Simulation summary

Formula, Space group, Case, Functional, Remark, Result, measured
Ni2CoHfSi4, No. 6, [100] axis strained uniaxially by +2%, LAK, -, "near-Fermi-level density of states (DOS, window half-width ≈ 0.2 eV) 0.382 states/eV per atom", -
Pt3PdSi4, Pm, -0.8% biaxial strain in the (001) plane, PBE, -, "near-Fermi-level density of states (DOS, window half-width ≈ 0.2 eV) 0.246 states/eV per atom; strain-induced change in total energy 1.531 meV per atom; direction-averaged in-plane stress σip (positive for tension) -2.025 GPa", -
ScGe, Cmcm, "+1% biaxial strain in the (100) plane, other dimensions held", BLYP, -, "near-Fermi-level density of states (DOS, window half-width ≈ 0.2 eV) 0.538 states/eV per atom; ⟨vF⟩ 4.072 10⁵ m/s", -
Ni3Fe, R-3m, -1% biaxial strain in the (0001) plane, PBEsol, -, "near-Fermi-level density of states (DOS, window half-width ≈ 0.2 eV) 1.204 states/eV per atom; ⟨vF⟩ 2.728 10⁵ m/s; electron spin polarization in an energy window around EF -61.93 %; maximum atom-resolved spin moment 2.362 μ_B; strain-induced change in total energy 3.392 meV per atom; direction-averaged in-plane stress σip (positive for tension) -4.667 GPa", "unstrained Ni3Fe (Cu3Au type, Pm-3m): ordered moment 2.99 μB (for Fe, ordered state)"
WC-type NbN, P-6m2, at 8 GPa, PBEsol, -, "near-Fermi-level density of states (DOS, window half-width ≈ 0.2 eV) 0.118 states/eV per atom", -
A15 SnZr3, -, -, PBEsol, -, "near-Fermi-level density of states (DOS, window half-width ≈ 0.2 eV) 1.409 states/eV per atom", -
AlNb, No. 67, -, r2SCAN, -, "near-Fermi-level density of states (DOS, window half-width ≈ 0.2 eV) 0.489 states/eV per atom; ⟨vF⟩ 4.996 10⁵ m/s", -
TiZrHfSe6, No. 156, -, r2SCAN, -, "near-Fermi-level density of states (DOS, window half-width ≈ 0.2 eV) 0.373 states/eV per atom", -
NaHfTeSe, No. 160, at p = 8 GPa, PBEsol, -, "near-Fermi-level density of states (DOS, window half-width ≈ 0.2 eV) 0.399 states/eV per atom; ⟨vF⟩ 5.320 10⁵ m/s", -
SnH, No. 131, -, LDA (VWN), -, "near-Fermi-level density of states (DOS, window half-width ≈ 0.2 eV) 0.294 states/eV per atom; ⟨vF⟩ 12.18 10⁵ m/s", -
D0a Ni3Mo, -, -, PBE, -, "near-Fermi-level density of states (DOS, window half-width ≈ 0.2 eV) 0.791 states/eV per atom", -
TaZrC2, No. 123, -, r2SCAN, -, "near-Fermi-level density of states (DOS, window half-width ≈ 0.2 eV) 0.269 states/eV per atom; ⟨vF⟩ 7.949 10⁵ m/s", -
CuCdO2, No. 123, -, PBE, -, "near-Fermi-level density of states (DOS, window half-width ≈ 0.2 eV) 0.598 states/eV per atom; ⟨vF⟩ 3.425 10⁵ m/s", -
L12 Fe3Ni, Pm-3m, on the lattice of Fe3Pt, PW91, -, "near-Fermi-level density of states (DOS, window half-width ≈ 0.2 eV) 1.278 states/eV per atom; ⟨vF⟩ 2.721 10⁵ m/s; electron spin polarization in an energy window around EF -49.91 %; maximum atom-resolved spin moment 2.525 μ_B", -
Mn, Fm-3m, -, PBE, -, "near-Fermi-level density of states (DOS, window half-width ≈ 0.2 eV) 1.512 states/eV per atom; ⟨vF⟩ 3.986 10⁵ m/s; modulus of rigidity (Hill average) 124.4 GPa; E_VRH 325.6 GPa; second-order elastic constant C11 388.2 GPa; second-order elastic constant C12 230.7 GPa", "Mn (I-43m): shear modulus 77 GPa, Young's modulus 200 GPa (293 K)"
VRe2S4Se2, -, two-dimensional (2D) nanosheet, rev-vdW-DF2, -, "near-Fermi-level density of states (DOS, window half-width ≈ 0.2 eV) 0.388 states/eV per atom", -
L10 PdPt, -, -, vdW-DF-C09, -, "near-Fermi-level density of states (DOS, window half-width ≈ 0.2 eV) 1.794 states/eV per atom", -
BaMoS3, P63/mmc, -, PW91, -, "near-Fermi-level density of states (DOS, window half-width ≈ 0.2 eV) 0.402 states/eV per atom; electron spin polarization in an energy window around EF 67.53 %; maximum atom-resolved spin moment 1.149 μ_B", -
VSi, No. 216, -, PBEsol, -, "near-Fermi-level density of states (DOS, window half-width ≈ 0.2 eV) 1.355 states/eV per atom; ⟨vF⟩ 1.949 10⁵ m/s; electron spin polarization in an energy window around EF 40.86 %; maximum atom-resolved spin moment 0.506 μ_B", -
NiCoSi2, No. 31, -, PBE, -, "near-Fermi-level density of states (DOS, window half-width ≈ 0.2 eV) 0.357 states/eV per atom", -
Ta2GeTe, No. 44, under biaxial strain of -1.5% in the (010) plane, PBE, -, "near-Fermi-level density of states (DOS, window half-width ≈ 0.2 eV) 0.245 states/eV per atom; ⟨vF⟩ 3.631 10⁵ m/s; strain-induced change in total energy 6.327 meV per atom; direction-averaged in-plane stress σip (positive for tension) -3.410 GPa", -
SrCaRu2O6, I-42m, +3% uniaxial strain along [100], PBE, -, "near-Fermi-level density of states (DOS, window half-width ≈ 0.2 eV) 0.509 states/eV per atom; electron spin polarization in an energy window around EF -42.21 %; maximum atom-resolved spin moment 1.313 μ_B; strain-induced change in total energy 5.205 meV per atom; uniaxial stress (+ tensile, − compressive) 4.700 GPa", -
AgAu2Sn, F-43m, on the lattice of AgPd2Sn, RPBE, -, "near-Fermi-level density of states (DOS, window half-width ≈ 0.2 eV) 0.248 states/eV per atom; ⟨vF⟩ 10.05 10⁵ m/s", -
MoGeC2, P3m1, +4.5% uniaxial strain along [0001], PBEsol, -, "near-Fermi-level density of states (DOS, window half-width ≈ 0.2 eV) 0.426 states/eV per atom; strain-induced change in total energy 25.33 meV per atom; uniaxial stress (+ tensile, − compressive) 14.80 GPa", -
MnFeCoNi, Pmmm, on the lattice of MnFePtNi, PBEsol, -, "near-Fermi-level density of states (DOS, window half-width ≈ 0.2 eV) 1.213 states/eV per atom; electron spin polarization in an energy window around EF -63.63 %; maximum atom-resolved spin moment 3.345 μ_B", -
LaRh3Si2, P6/mmm, -, LDA, doubtful, "near-Fermi-level density of states (DOS, window half-width ≈ 0.2 eV) 0.252 states/eV per atom", -
MoNbN2, No. 194, "ε = +2.4% along [0001], all other strain components zero", vdW-DF-cx, -, "near-Fermi-level density of states (DOS, window half-width ≈ 0.2 eV) 0.351 states/eV per atom", -
Sn2Cu2CeLa, No. 164, under biaxial strain of +1.5% in the (11-20) plane, PBE, doubtful, "near-Fermi-level density of states (DOS, window half-width ≈ 0.2 eV) 1.599 states/eV per atom; electron spin polarization in an energy window around EF 80.73 %", -
TiMoN, No. 31, -, RPBE, -, "near-Fermi-level density of states (DOS, window half-width ≈ 0.2 eV) 0.551 states/eV per atom", -
Sn2Cu, Fm-3m, -, MS2, doubtful, "near-Fermi-level density of states (DOS, window half-width ≈ 0.2 eV) 0.440 states/eV per atom; ⟨vF⟩ 11.55 10⁵ m/s", -
TaTi, No. 65, constrained to the TiW lattice, revTPSS, -, "near-Fermi-level density of states (DOS, window half-width ≈ 0.2 eV) 1.466 states/eV per atom; ⟨vF⟩ 4.199 10⁵ m/s", -
zinc tin nitride (ZnSnN2), No. 187, [1-100] axis strained uniaxially by -1%, PBEsol, doubtful, "near-Fermi-level density of states (DOS, window half-width ≈ 0.2 eV) 0.107 states/eV per atom", -